Q: What does HISS give for Ni2CuAl3 (space group Cmmm) (at 10 GPa)?
A: The density of states N(E) averaged over approximately E_F ± 0.2 eV is 0.186 states/eV per atom.

Task: estimate the HSE06 result for HfTiIr2Au2Ga2 (space group P-4m2).
Answer: density of states N(E) averaged over approximately E_F ± 0.2 eV 0.358 states/eV per atom